Calculated properties

* SiO2 on Si3N4, Si atom (bonded to 4 N at 1.66 to 1.84 Å; 2.9 Å from the defect's centre; 4.5 Å into the amorphous Si3N4 from the other interface) at a Si dangling bond (backed by three N) with Sb in place of the Si (charge 0; 6.6 Å into the amorphous Si3N4 from the interface) in a stack: HSE06 ΔSCF (remark: atoms' shifts narrowly missed their lab check; one small model of the interface; the frozen core made Si's shifts 12% too large in test molecules) Si 2p CLS vs. mean BE inside defect-free a-Si3N4 -0.22 eV
* amorphous In-Zn-O with In:Zn = 1:2, O atom (bonded to 1 In and 3 Zn; 2.91 Å from the defect) at an O vacancy holding one H (charge +1; as H on metal; the missing O was bonded to 3 In and 2 Zn; nearest metals Zn at 1.9 Å, In at 2.1 Å, In at 2.5 Å, In at 2.7 Å and Zn at 2.7 Å): HSE06 on r2SCAN geometries (remark: such values missed their lab check; a learned potential made the glass) nuclear quadrupole coupling constant C_Q of ¹⁷O -1.60 MHz
* reaction Ir(cod)(Cp)* + O* → Ir(cyclo[CCH2CH2CHCHCH2CH2CH])(Cp)* + OH* on Ir(100), cod: 1,5-cyclooctadiene: harmonic transition-state theory on r2SCAN+rVV10//rev-vdW-DF2 (remark: the same calculation in rev-vdW-DF2 missed its lab check on barriers; a lower path, on which other bonds change too, may exist; a much lower path may exist) 200 °C forward rate constant per site at unit coverages, log10(k/s⁻¹) -7.9, 300 °C forward rate constant per site at unit coverages, log10(k/s⁻¹) -4.3, 400 °C forward rate constant per site at unit coverages, log10(k/s⁻¹) -1.7
* hexagonal La2O3 (P-3m1), Ge on La's site next to interstitial H, charge +1, spin 1/2, about Cs symmetry, nucleus: O with 1 Ge at 1.93 Å and 3 La at 2.53 to 2.58 Å, 1.93 Å from the atom with the most spin, mean of 2 alike: PBEsol on HSE06 geometries (remark: this charge is never the stable one) ¹⁷O A_iso -95.5 MHz, anisotropic part b of the ¹⁷O hyperfine interaction (A∥ = a_iso + 2b) -19.7 MHz, nuclear quadrupole coupling constant of ¹⁷O -4.43 MHz, Voronoi atomic spin population ρ 0.143 electrons
* gas-phase dissociative electron attachment e⁻ + MnCp(CO)2(N2) → Mn(CO)2(N2) + Cp⁻: PBE0-D3(BJ)//ωB97X-D3(BJ) (remark: not checked against measurements; the double hybrid and the other functionals disagree) Eth (thermochemical, 0 K) 2.28 eV
* intermediate in the gas-phase ligand-exchange reaction HfI4 + Ga(CH3)3 → Hf(CH3)I3 + Ga(CH3)2I, singlet, with both the old and the new bonds, off the path: ωB97M-V//ωB97X-D3(BJ) (remark: not checked against measurements) H_rel (298 K, separated reactants as zero) -40.0 kJ/mol
* one oxygen atom introduced into the amorphous W2C structure, in one cell, at the most stable site, with nearby atoms W 2.02, W 2.05, W 2.09, W 2.16 Å away, without zero-point energy: PBEsol on rescaled r2SCAN geometries (remark: not checked against measurements; a most stable site has a host atom moved to another place, and a lower one may have been missed; a learned potential made the glass) solution energy E_sol at the lowest-energy site (per atom, referenced to triplet O2 gas) -2.93 eV
* near-interfacial interstitial C in a stack of nitrided SiO2 on the polar faces of 4H-SiC, 1.2 Å into the amorphous SiO2 from interface 1, the Si face, (0001), of 4H-SiC against nitrided SiO2, bonded to 1 C + 1 H at charge +2, bonded to 1 C + 1 H + 2 Si at charge -2: HSE06 (remark: one site in one model; a metastable level; the defect moves or rebonds away from this site; this method missed its lab check) trap energy ET − EV for the -1/-2 transition, with EV of 4H-SiC 3.09 eV, E_CBM − ε(-1/-2) in 4H-SiC 0.05 eV, thermodynamic charge-state transition energy (-1/-2) measured from the valence band top of amorphous SiO2 5.64 eV, E_CBM(a-SiO2) − ε(-1/-2) 1.83 eV
* unsupported 6-cation-layer slab model of the rutile (P42/mnm) TiO2 (110) surface, 2×1 cell, bare, doped with 1 Al for Ti and 1 interstitial H per 38 Å² cell, dopants in the second cation layer: LDA on r2SCAN+rVV10 geometries (remark: not checked against measurements) solution energy (taking up corundum and H2O and giving off rutile TiO2) -0.340 eV per Al, change in the vacuum level difference across the slab relative to the undoped slab (surface closer to the dopants minus surface farther away) 0.09 eV
* HfO2 (Pca21), C on O's site next to F on O's site, charge 0, spin 1/2, on the O site with 3 Hf at a mean 2.10 Å and the O site with 4 Hf at a mean 2.18 Å, about C1 symmetry, nucleus: O with 4 Hf at 2.14 to 2.25 Å, 2.53 Å from the atom with the most spin: r2SCAN on HSE06 geometries (remark: this charge is never the stable one; the electron may be partly the host's own) Voronoi atomic spin population ρ 0.065 electrons
* reaction Pt(CH3)2(CO)2* → Pt(CH3)2(CO)* + CO* on Si-terminated PtSi(011) (axes b < a < c) precovered with 3.8 CH3 per nm², 1.58 nm² cell: rev-vdW-DF2 (remark: this method missed its lab check on clean surfaces' barriers) activation energy from the adsorbed reactant 0.22 eV, energy of the activated complex relative to the reactant in the gas phase -1.04 eV, transition-state destabilization relative to the clean surface, both energies referenced to the gas (positive = less stable) -0.21 eV
* amorphous In-Ga-Zn-O (In:Ga:Zn = 2:1:3), Zn atom (bonded to 4 O; 3.62 Å from the defect) at an O vacancy holding one H (charge -1; as H on metal; the missing O was bonded to 2 In and 1 Ga; nearest metals In at 1.9 Å, Ga at 1.9 Å, In at 2.4 Å, Zn at 2.6 Å and Zn at 3.3 Å): r2SCAN (remark: not checked against measurements; a learned potential made the glass; it may ionize in a larger cell; metals trap two of the electrons, and in HSE06 such forms are almost never as stable as charge +1; without the cell's charged background, about 0.2 eV higher per unit of positive charge; with the core hole its sign may differ) Zn 1s binding energy shift without final-state effects, relative to the Zn average in the defect-free film 0.05 eV, initial-state Zn 1s core-level shift (CLS) from the same atom's binding energy in the pristine structure 0.10 eV
* 4H-carborundum, complex formed by a C vacancy and a H interstitial defect, on the quasi-cubic site of C, net spin 1 μB at charge 0 and 0 μB at charge -1: DD-r2SCAN acceptor ionization energy (0/-1) 2.82 eV, (0/-1) CTL below the CBM 0.68 eV
* gas-phase adduct of Ti(CH3O)2F2 with CH3OH preceding protonolysis to Ti(CH3O)3F and HF, singlet: ωB97X-D3(BJ) entropy change from the isolated reactants at 298 K and 1 bar -174.1 J/(mol K), net Hirshfeld charge on the first reactant moiety -0.21 e
* Zn_Hf defect near the interface between amorphous HfO2 and the amorphous In3GaZn2O8 beneath it, 2.0 Å into the amorphous HfO2 from interface 1, at a site bonded to 8 O: r2SCAN (remark: one site in one model; one charge is only metastable; includes a wider rearrangement of the stack; involves a charge at which the stack's own anions bond to each other; the same calculation in HSE06 missed its lab check) thermodynamic charge-state transition energy (+1/0) measured from the valence band top of amorphous In3GaZn2O8 -0.09 eV
* ZnF2(110) facet, reaction Zn* + F* + Htfac(g) → Zn(tfac)* + HF(g) (tfac = trifluoroacetylacetonate) at a top Zn atom (originally bonded to 5 F), 1.65 nm² cell: HSE06-D3(BJ)//r2SCAN+rVV10 (remark: not checked against measurements) ligand-uptake reaction energy -0.38 eV
* initially bare tetragonal SrTiO3(001), TiO2-ended, after replacing 5.0 O per nm² by 2 Cl each, 1.21 nm² cell: r2SCAN+rVV10 (remark: a rebuilt layer, which a real surface needn't reach) average Bader charge, before surface modification, on surface Ti atoms that receive 1 added Cl 2.30 e, mean net atomic charge (Bader) after modification, surface Ti with 1 added Cl neighbors 2.31 e, mean interatomic distance, prior to modification, along the Ti–O back bonds that stay intact, for surface Ti binding 1 added Cl 1.938 Å, dbb(Ti–O), mean over intact back bonds, after modification, surface Ti bonded to 1 added Cl 1.929 Å
* amorphous In-Zn-O with In:Zn = 2:1, Zn atom (bonded to 4 O at 1.93 to 2.05 Å), defect-free, quenched sample 4: LAK on r2SCAN geometries (remark: such values missed their lab check; a learned potential made the glass) ⁶⁷Zn quadrupole coupling C_Q (eQV_zz/h) 21.4 MHz
* perovskite SrTiO3:Ba,Hf (1 Ba_Sr + 1 Hf_Ti per 8 f.u.), one quasi-random cell, stress-free, space group R3, pseudocubic axes a ≤ b ≤ c: PBEsol on r2SCAN+rVV10 geometries (remark: not checked against measurements) average BEC of Sr along a 2.56 e, site-averaged b-axis Born effective charge of strontium 2.56 e, average c-axis Born charge of strontium 2.56 e, average BEC of Ba along a 2.72 e, site-averaged b-axis Born effective charge of barium 2.72 e, average c-axis Born charge of barium 2.72 e
* Ru diffusion along the coincidence interface of Rh(111) with O-terminated α-quartz SiO2(0001), matched at 13:4 surface cells, rotated by 13.9°, SiO2 strained by -1.5% and -1.5%: PBEsol (remark: the same calculation in r2SCAN missed its lab check; an idealized interface) Em of the Ru–vacancy complex on Rh sites, ∥ [-101] 3.05 eV, Em of the Ru–vacancy complex on Rh sites, ∥ [1-21] 3.05 eV, migration energy of the Ru interstitial or interstitialcy along [-101] 1.98 eV, migration energy of the Ru interstitial or interstitialcy along [1-21] 1.98 eV
* MgO(100) (clean surface), surface Mg atom (bonded to 5 O, and to O of the adsorbate; 0.1 Å above the adsorbate-free surface's top heavy atom) beside intact adsorbed AlMe2(OiPr), coverage 0.71 per nm²: r2SCAN ΔSCF on r2SCAN+rVV10 geometries (remark: its lab check passed, but had no case like this; its calibration, in a metal, may not carry over) BE(Mg 2p3/2) relative to E_vac of the surface prior to adsorption (single-line experimental calibration) 53.52 eV
* H/Si(001)-(2×1) (fully covered apart from the reacting sites), band of the antisymmetric Si-H stretch of SiH3 bonded to Ge (2 modes per cell) at the reacting site after the step SiH3CH3(g) → SiH3* + CH3* (at the two atoms of one dimer (bare Si and bare Ge)), 2.4 nm² cell: rev-vdW-DF2 (remark: the product may have lower forms) average length of the bonds undergoing the stretching vibration 1.496 Å
* β-trisilicon tetranitride (P6_3/m), complex formed by a B-for-Si substitution and a Ti-for-Si substitution, charge 0, spin 1/2, about Cs symmetry, nucleus: N with 1 B at 1.57 Å and 2 Si at 1.73 Å, 2.55 Å from the atom with the most spin, mean of 2 alike: HSE06 net p-electron spin within the atom's projector augmented-wave sphere 0.026 electrons
* pristine (001) facet of C54-type TiSi2, surface Si atom (bonded to 3 Si and 4 Ti, and to C of the adsorbate; level with the adsorbate-free surface's top heavy atom) beside intact adsorbed HCHO, coverage 0.64 per nm²: r2SCAN ΔSCF on r2SCAN+rVV10 geometries (remark: its lab check passed, but had no case like this; the thin slab distorts; the surface is metastable, as it has a lower form) Si 2p3/2 core-level binding energy (CLBE, Fermi-level reference, aligned to one measured peak) 99.29 eV, ΔEB(Si 2p3/2) relative to the substrate line 0.32 eV, Si 2p3/2 core-level shift excluding final-state screening, relative to the same line of the substrate 0.28 eV, Si 2p3/2 final-state shift vs. the substrate line 0.04 eV
* Se-doped monoclinic HfO2 (P21/c) with Se on 3.12% of anion sites, stress-free, Hf32O62Se2 cell: HSE06 on r2SCAN+rVV10 geometries (remark: not checked against measurements) ΔE_HOMO relative to the polar Pca2_1 phase, aligned at the anions -0.66 eV, ΔEC relative to the polar Pca21 phase (aligned at the anions) -0.11 eV
* gas-phase reaction Mo(CO)5 + Si(NH2)4 → MoH(NHSi(NH2)3)(CO)5, second reactant: a molecular model of an amino group; surface modeled: silicon nitride: PBE0-D3(BJ)//ωB97X-D3(BJ) (remark: not checked against measurements; the pair has a much lower bound form, so the molecule may stay on the site instead; the path may end in a higher isomer of the product) ΔH_rxn at 298 K 42.2 kJ/mol
* amorphous In-Zn oxide (In:Zn = 5:1), O atom (bonded to 3 In and 1 Zn; 2.69 Å from the defect) at an O vacancy holding one H (charge +1; as H on metal; the missing O was bonded to 4 In; nearest metals In at 2.0 Å, In at 2.4 Å, In at 2.4 Å, In at 2.9 Å and In at 3.4 Å): HSE06 on r2SCAN geometries (remark: such values missed their lab check; a learned potential made the glass; the sign means little, as η is near 1) nuclear quadrupole coupling constant C_Q of ¹⁷O -2.76 MHz
* zincblende indium monophosphide, complex formed by a N-for-P substitution and a Si-for-In substitution, charge +1, C3v symmetry, atom: the defect's N, with 1 Si and 3 In as neighbours: r2SCAN largest eigenvalue of the on-site force-constant matrix (all other atoms held fixed) 15.6 eV/Å², intermediate principal value of the onsite force-constant tensor Φii (all other atoms clamped) 6.22 eV/Å², lowest eigenvalue of the single-atom Hessian (all other atoms frozen) 6.20 eV/Å²
* Mn monomer on Fe(100): RPBE (remark: functionals disagree on its spin) nearest Fe neighbor distance at the minimum-energy binding site 2.51 Å, adatom height at the lowest-energy site, relative to the outermost atom of the clean surface 1.29 Å, Bader charge at the most stable site 0.17 e, abs(ms) of the adatom from Hirshfeld partitioning, lowest-energy adsorption site 4.19 μB
* alpha-aluminum(III) oxide, Ru-for-Al substitution, charge +1, spin 1, about C1 symmetry, nucleus: O with 3 Al at 1.85 to 2.00 Å and 1 Ru at 1.96 Å, 1.96 Å from the atom with the most spin: PBEsol on HSE06 geometries ¹⁷O A_iso -2.46 MHz, anisotropic part b of the ¹⁷O hyperfine interaction (A∥ = a_iso + 2b) -7.15 MHz, nuclear quadrupole coupling constant of ¹⁷O -3.39 MHz, Voronoi atomic spin population ρ 0.085 electrons
* polar orthorhombic (Pca21) HfO2 with Mg on 6.25% of the cation sites and compensating vacancies on 3.12% of the O sites, (111) film at 0% biaxial strain, one quasi-random Hf30Mg2O62 cell, uniform polarization reversal with the polar and spacer layers swapping roles: PBEsol (remark: not checked against measurements; another path to the same state is lower) transition-state energy for polarization switching, relative to the initial polar state 88.7 meV per formula unit
* cleavage of CH3OH* into CH3O* and H* on the Al/Cu-terminated (101) surface of θ-phase CuAl2: r2SCAN+rVV10//rev-vdW-DF2 (remark: the same calculation in rev-vdW-DF2 missed its lab check) activation energy from the adsorbed reactant 0.48 eV, energy of the activated complex relative to the reactant in the gas phase -0.35 eV